1. the reaction AlI3* → AlI2* + I* on Al-terminated θ-CuAl2(001) precovered with 3.8 (Cp) per nm², 1.83 nm² cell: r2SCAN+rVV10//rev-vdW-DF2 (remark: the same calculation in rev-vdW-DF2 missed its lab check on clean surfaces' barriers; the search may have missed a lower arrangement of the layer; no saddle, and the path may rise further) highest energy on the proposed pathway, relative to the vapour-phase reactant 0.40 eV